Calculated properties

With rev-vdW-DF2, we obtain for the dissociation of adsorbed SiHF into adsorbed SiH and adsorbed F on the Si-terminated (021) surface of ZrSi₂ (c < a < b setting) (remark: the barrier may be too low, as DFT didn't follow the whole path) a F-Si distance in the transition state (breaking bond) of 2.19 Å, a magnitude of the transition state's imaginary frequency (rigid slab) of 136 cm-1, a net Bader charge on the adsorbate in the transition state of -0.60 e and a zero-point correction to the forward barrier of -0.04 eV.